{"compound": "SrCa2Zn2", "space_group": "P4/mbm", "system": "Cd substituting for Ca, 6.25% Cd", "method": "HISS", "electronic density of states near the Fermi level (within about 0.4 eV) [states/eV per atom]": 0.581}
{"compound": "monoclinic In6N2P3Sb", "space_group": "Pm", "system": "neutral In-on-P antisite (site 1 of 3), 24-atom supercell", "method": "PBEsol", "electronic density of states near the Fermi level (within about 0.4 eV) [states/eV per atom]": 0.259}
{"compound": "Ba3Au2In7", "space_group": "R-3m", "system": "Ga substituting for Au, 16.7% Ga", "method": "r²SCAN+D3(BJ)-ATM+SOC", "electronic density of states near the Fermi level (within about 0.4 eV) [states/eV per atom]": 0.433}
{"compound": "hexagonal HfPo", "space_group": "P63/mmc", "system": "(11-20) surface plane, 5.6 Å thick film", "method": "r2SCAN", "electronic density of states near the Fermi level (within about 0.4 eV) [states/eV per atom]": 0.640}
{"compound": "β1-Ni3Si", "system": "Ir incorporated on the Si sublattice, 1 in every 8 substituted", "method": "r²SCAN+SOC", "electronic density of states near the Fermi level (within about 0.4 eV) [states/eV per atom]": 0.834}
{"compound": "BaCu2O3", "space_group": "Cmmm", "method": "r2SCAN", "electronic density of states near the Fermi level (within about 0.4 eV) [states/eV per atom]": 0.301}
{"compound": "orthorhombic Ti5NbRu6", "space_group": "Immm", "method": "r2SCAN", "electronic density of states near the Fermi level (within about 0.4 eV) [states/eV per atom]": 0.404}
{"compound": "rhombohedral Sr5Ga9", "space_group": "R-3m", "system": "K incorporated on the Sr sublattice (16-fold site), 1 in every 10 substituted", "method": "r²SCAN+SOC", "electronic density of states near the Fermi level (within about 0.4 eV) [states/eV per atom]": 0.367}
{"compound": "tetragonal Mg3Sc12Zr", "space_group": "P4/mmm", "system": "La incorporated on the Sc sublattice (site 2 of 5), 1 in every 24 substituted", "method": "N12", "electronic density of states near the Fermi level (within about 0.4 eV) [states/eV per atom]": 1.668}
{"compound": "trigonal PtAuGa2", "space_group": "P-3m1", "method": "LDA", "electronic density of states near the Fermi level (within about 0.4 eV) [states/eV per atom]": 0.365}
{"compound": "monoclinic Sc6SnSe5", "space_group": "C2/m", "system": "Al incorporated on the Sc sublattice (site 1 of 2), 1 in every 24 substituted", "method": "HSE06", "electronic density of states near the Fermi level (within about 0.4 eV) [states/eV per atom]": 0.398}
{"compound": "trigonal Mg3NbCo8", "space_group": "P3m1", "method": "r2SCAN", "electronic density of states near the Fermi level (within about 0.4 eV) [states/eV per atom]": 0.848, "spin polarisation of the electronic states near the Fermi level [%]": -49.18, "max. atomic spin moment m_s [Bohr magnetons]": 1.850}
{"compound": "CaZr5N6", "space_group": "C2/m", "method": "r2SCAN", "electronic density of states near the Fermi level (within about 0.4 eV) [states/eV per atom]": 0.263}
{"compound": "tetragonal Nb2Pd9Bi", "space_group": "P4/mmm", "method": "r2SCAN", "electronic density of states near the Fermi level (within about 0.4 eV) [states/eV per atom]": 0.662}
{"compound": "tetragonal TiPtNiZn", "space_group": "I-4m2", "system": "Ta incorporated on the Ti sublattice, 1 in every 8 substituted", "method": "vdW-DF3-opt1", "electronic density of states near the Fermi level (within about 0.4 eV) [states/eV per atom]": 0.741}
{"compound": "tetragonal La4Si2Sb", "space_group": "I-42d", "system": "Bi incorporated on the Si sublattice, 1 in every 8 substituted", "method": "HSE06", "electronic density of states near the Fermi level (within about 0.4 eV) [states/eV per atom]": 0.639}